First-principles data

crystal & symmetry & case & theory & remark & result & experiment \\
\hline
MgAl₂Se₄ & Cmmm, #65 & - & AFQMC on cohesion (with the RPA's size correction) & - & atomisation energy per atom calculated with AFQMC 3.91 eV/atom; proportion of the cohesion energy arising from correlation effects 36 % & - \\
NiZrSnO₆ & P4₂nm, #102 & - & r2SCAN+U+rVV10 & - & V/N 11.1 A^3/atom & - \\
ScRhCu₂ & P3, #143 & - & PET-MAD, harmonic, on a structure that the potential relaxed and DFT didn't & - & lowest zone-center optical phonon frequency (MLIP, imaginary shown as negative) 13 cm⁻¹; maximum phonon frequency at Γ from a machine-learned interatomic potential (no NAC) 285 cm⁻¹; lowest phonon frequency at cell-doubling wavevectors from a machine-learning potential (negative if imaginary) 7 cm⁻¹; MLIP minimum phonon frequency ω_min (negative if imaginary, otherwise 0) 0 cm⁻¹; highest phonon frequency from a machine-learned interatomic potential 322 cm⁻¹; first moment of the normalised phonon DOS from a machine-learned potential 169 cm⁻¹ & - \\
(0001)-oriented Cd₂Sn₃S₄ surface & R3̄m, #166 & - & r2SCAN & perhaps lowered by a distortion & surface energy σ 0.10 J/m^2 & - \\
CoInO3 & P31c & no spin & r2SCAN+U & - & mass per unit volume 6.97 g cm⁻³ & - \\
SrCoMoN₃ & Pna2₁, #33 & - & r2SCAN & - & V/N 13.9 A^3/atom & - \\
TiMoPt₂ & Pmma, #51 & - & r2SCAN & - & mass per unit volume 14.36 g cm⁻³; ΔE vs. competing phases 141 meV atom⁻¹; cohesive energy (E_coh) 6.02 eV/atom; D(EF) 0.86 per eV per atom & - \\
BaWF8 & P-42m & - & r2SCAN & - & V/N 13.9 A^3/atom & - \\
ordered Ga₀.₅Al₁.₅O₃ & R3̄, #148 & - & r2SCAN & - & V/N 8.8 A^3/atom & - \\
(010)-oriented Cu₃ZnTe₄ surface & Cm, #8 & - & r2SCAN+rVV10 & - & vacuum work function 5.12 eV & - \\
MnCoGa & P3̄m1, #164 & - & r2SCAN & - & E_form -0.23 eV/atom & - \\
Bi₂Ge₂S₅ & R3̄m, #166 & - & r2SCAN+rVV10 & - & mass per unit volume 5.30 g cm⁻³; ΔE vs. competing phases 138 meV atom⁻¹; cohesive energy (E_coh) 3.42 eV/atom & - \\
FeRuO₄ & Cmmm, #65 & - & r2SCAN & - & E_form -1.33 eV/atom & - \\
InGaSeS & R3m & - & r2SCAN+rVV10 & - & V/N 25.4 A^3/atom & - \\
CrSn₃P₄ & P1, #1 & - & r2SCAN+rVV10 & - & V/N 20.1 A^3/atom & - \\
Al2NbVTe6 & C2/c & - & r2SCAN+rVV10 & - & mass per unit volume 5.87 g cm⁻³; ΔE vs. competing phases 104 meV atom⁻¹; cohesive energy (E_coh) 3.88 eV/atom; D(EF) 0.08 per eV per atom & - \\
CuPdTe₃ & P2₁/m, #11 & - & r2SCAN+rVV10 & - & E_form -0.21 eV/atom & - \\
Ge3Se4 & C2/m & - & r2SCAN+rVV10 & - & mass per unit volume 4.65 g cm⁻³; ΔE vs. competing phases 122 meV atom⁻¹; cohesive energy (E_coh) 3.43 eV/atom; D(EF) 0.03 per eV per atom & - \\
silicon(IV) oxide & I4̄2d, #122 & - & r2SCAN & - & calculated bandgap 6.23 eV & SiO2 (phase not stated): band gap = 9.0 eV (indirect) \\
ZrRuSb & F-43m & - & r2SCAN & - & modulus of rigidity 49 GPa; modulus of elasticity 133 GPa & - \\
lithium gallium ditelluride & Pna2₁, #33 & - & HSE06 & - & calculated bandgap 2.43 eV & LiGaTe2 (chalcopyrite, I-42d): band gap = 2.31 eV \\
Pt12(BF4)(PO4)(SO4)10 & P2 & (10-1) surface & r2SCAN & - & surface energy σ 0.53 J/m^2 & - \\
Pr2Cd3Sb4 & Cmcm & no spin & r2SCAN+rVV10 & - & mass per unit volume 7.69 g cm⁻³; D(EF) 0.471 per eV per atom & - \\
RhTi₄N₃ & P6₃/mmc, #194 & - & r2SCAN & - & modulus of rigidity 97 GPa; modulus of elasticity 258 GPa & - \\